DFT results

At the transition-state theory on PBEsol with r2SCAN+rVV10's prefactor level, the isolated Rh adatom on Ag(111) at an A step (square microfacet) (remark: the same calculation in r2SCAN+rVV10 missed its lab check on barriers; the adatom is metastable, as it's lower once it enters or rearranges the surface) shows a ledge-diffusion hop rate per path along the step bottom at 25 °C of 180 s⁻¹, a ledge-diffusion hop rate per path along the step bottom at 100 °C of 22000 s⁻¹, a ledge-diffusion hop rate per path along the step bottom at 250 °C of 5.1e+06 s⁻¹ and a ledge-diffusion hop rate per path along the step bottom at 400 °C of 1e+08 s⁻¹.

According to transition-state theory on r2SCAN+rVV10 with RPBE's prefactor, the isolated Al adatom on Co(0001) at an A step (square microfacet) (remark: this method missed its lab check on barriers) has a ledge-diffusion hop rate per path along the step bottom at 25 °C of 7.1e+08 s⁻¹, a ledge-diffusion hop rate per path along the step bottom at 100 °C of 4.1e+09 s⁻¹, a ledge-diffusion hop rate per path along the step bottom at 250 °C of 3.1e+10 s⁻¹ and a ledge-diffusion hop rate per path along the step bottom at 400 °C of 9.3e+10 s⁻¹.